Calculated properties

We ran r2SCAN on Li2FePdO4 [I-4m2] and found that its ρ_calc is 5.40 g/cc, its signed distance to the hull of all other phases (positive above) is 75 meV/atom, its cohesive energy of the solid is 4.42 eV per atom and its DOS at E_F is 0.09 per eV per atom.
When Li2CuTaSe4 [#111] is calculated with r²SCAN+rVV10, the ρ_calc is 4.48 g/cc, the signed distance to the hull of all other phases (positive above) is 38 meV/atom and the cohesive energy of the solid is 4.25 eV per atom.
We ran r2SCAN on Pd(BF4)F [Cmcm] and found that its ρ_calc is 3.09 g/cc, its signed distance to the hull of all other phases (positive above) is 27 meV/atom and its cohesive energy of the solid is 4.40 eV per atom.
We ran r²SCAN+rVV10 on RbTaF5 [C2/c] and found that its ρ_calc is 5.22 g/cc and its cohesive energy of the solid is 5.20 eV per atom.
When MnCrO2(OH)2 [#9] is calculated with r²SCAN+U, the ρ_calc is 4.44 g/cc and the signed distance to the hull of all other phases (positive above) is 18 meV/atom.
We ran r²SCAN+rVV10 on CsVBr3 [#221] and found that its ρ_calc is 4.70 g/cc, its signed distance to the hull of all other phases (positive above) is 80 meV/atom and its cohesive energy of the solid is 3.62 eV per atom.
When CsPd2F5 [Imma] is calculated with r2SCAN, the ρ_calc is 5.32 g/cc, the signed distance to the hull of all other phases (positive above) is -10 meV/atom and the cohesive energy of the solid is 3.54 eV per atom.
When GdTh2O5F [#164] is calculated with r2SCAN, the ρ_calc is 9.22 g/cc, the signed distance to the hull of all other phases (positive above) is 5 meV/atom and the cohesive energy of the solid is 7.60 eV per atom.
When MoTcBr7 [#8] is calculated with r²SCAN+rVV10, the ρ_calc is 4.57 g/cc, the signed distance to the hull of all other phases (positive above) is 49 meV/atom and the cohesive energy of the solid is 3.17 eV per atom.
When Ag2MnO2 [#166] is calculated with r²SCAN+rVV10, the ρ_calc is 7.75 g/cc, the signed distance to the hull of all other phases (positive above) is 64 meV/atom, the cohesive energy of the solid is 4.28 eV per atom and the DOS at E_F is 0.33 per eV per atom.
We ran r2SCAN on LiSiBO4 [#20] and found that its ρ_calc is 2.75 g/cc and its cohesive energy of the solid is 6.15 eV per atom.
We ran r2SCAN on FeGe4P4 [#1] and found that its ρ_calc is 5.01 g/cc, its signed distance to the hull of all other phases (positive above) is 72 meV/atom and its cohesive energy of the solid is 3.87 eV per atom.
When KCuF4 [#57] is calculated with r²SCAN+rVV10, the ρ_calc is 3.75 g/cc, the signed distance to the hull of all other phases (positive above) is -21 meV/atom and the cohesive energy of the solid is 3.67 eV per atom.
When ThOsCl [#129] is calculated with r²SCAN+rVV10, the ρ_calc is 11.01 g/cc, the cohesive energy of the solid is 6.42 eV per atom and the DOS at E_F is 0.557 per eV per atom.
We ran r²SCAN+rVV10 on HgPt2I6 [P21/c] (no spin) and found that its ρ_calc is 6.76 g/cc and its cohesive energy of the solid is 2.59 eV per atom.
We ran r2SCAN on Ag4WO4 [#216] and found that its ρ_calc is 6.35 g/cc, its signed distance to the hull of all other phases (positive above) is 98 meV/atom and its cohesive energy of the solid is 4.42 eV per atom.
We ran r2SCAN on Ce3Co8P6 [Amm2] and found that its ρ_calc is 7.56 g/cc, its signed distance to the hull of all other phases (positive above) is 46 meV/atom, its cohesive energy of the solid is 4.98 eV per atom and its DOS at E_F is 0.53 per eV per atom.
We ran r2SCAN on EuLu2Pt2 [Cmmm] and found that its ρ_calc is 11.71 g/cc, its signed distance to the hull of all other phases (positive above) is 91 meV/atom, its cohesive energy of the solid is 5.47 eV per atom and its DOS at E_F is 0.73 per eV per atom.
We ran r²SCAN+rVV10 on Tl2Hg3Te4 [#134] and found that its ρ_calc is 8.58 g/cc, its cohesive energy of the solid is 2.01 eV per atom and its DOS at E_F is 0.06 per eV per atom.
When Cu2UO4 [#12] is calculated with r²SCAN+rVV10, the ρ_calc is 8.36 g/cc and the cohesive energy of the solid is 5.70 eV per atom.
When LuFe4Ge2 [#58] (spin polarization neglected) is calculated with r2SCAN, the ρ_calc is 9.68 g/cc, the cohesive energy of the solid is 4.31 eV per atom and the DOS at E_F is 1.58 per eV per atom.
We ran r²SCAN+rVV10 on OsRhSb5Se [#1] and found that its ρ_calc is 8.39 g/cc, its signed distance to the hull of all other phases (positive above) is 33 meV/atom and its cohesive energy of the solid is 4.17 eV per atom.
We ran r2SCAN on LaBiCo2O6 [#99] and found that its ρ_calc is 7.15 g/cc, its signed distance to the hull of all other phases (positive above) is 122 meV/atom and its cohesive energy of the solid is 5.10 eV per atom.
When Rh2NbSn [I4/mmm] is calculated with PBE, the ρ_calc is 10.55 g/cc, the signed distance to the hull of all other phases (positive above) is 42 meV/atom, the cohesive energy of the solid is 5.85 eV per atom and the DOS at E_F is 0.88 per eV per atom.